Simulation summary

Compound  Space group  Functional  Volume [Å³/atom]
orthorhombic CuRb<sub>2</sub>Sb  #67  HSEsol  36.1
triclinic Li<sub>4</sub>Ga<sub>3</sub>H<sub>16</sub>B  #1  r²SCAN  10.6
WMoCl6  R3  r2SCAN+U+rVV10  24.1
rhombohedral CuK<sub>3</sub>C<sub>4</sub>  #166  r²SCAN  23.8
tetragonal Pt<sub>2</sub>KTe<sub>2</sub>  #139  PBE  26.8
monoclinic Cu<sub>3</sub>RbI<sub>4</sub>  #3  r2SCAN+rVV10  32.9
tetragonal NiCs<sub>2</sub>O<sub>2</sub>  #139  PBE  27.5
MnSi(BO3)2  R-3  r2SCAN+U  8.7